[GGA-PBEsol] ZnHgCdS3 (P2_1): theoretical largest eigenvalue gap in the neighborhood of the Fermi level = 0.771 eV, theoretical highest occupied to lowest unoccupied eigenvalue gap = 0.771 eV
[r²SCAN] Fe4Cs7F15 (P2_1/c): theoretical largest eigenvalue gap in the neighborhood of the Fermi level = 1.541 eV, theoretical highest occupied to lowest unoccupied eigenvalue gap = 0.908 eV
[HSE] CdZn3S3Se (P3m1): theoretical largest eigenvalue gap in the neighborhood of the Fermi level = 2.490 eV, theoretical highest occupied to lowest unoccupied eigenvalue gap = 2.490 eV
[PBEsol+D3(BJ)] CdGa2Se2Te2 (C2), Bi substituting for Te, 1 in 10 (remark: doubtful): theoretical largest eigenvalue gap in the neighborhood of the Fermi level = 0.326 eV